Simulation summary

tetragonal vanadium(V) oxide (P4/n) was studied in DFT-r2SCAN, where its K_0 equals 31 GPa. Experimentally, V2O5 (Pmmn) has a bulk modulus of 50 GPa.

Within DFT-r2SCAN, monoclinic La₅NSe₄ (C2/m) is found to have a K_0 of 75 GPa.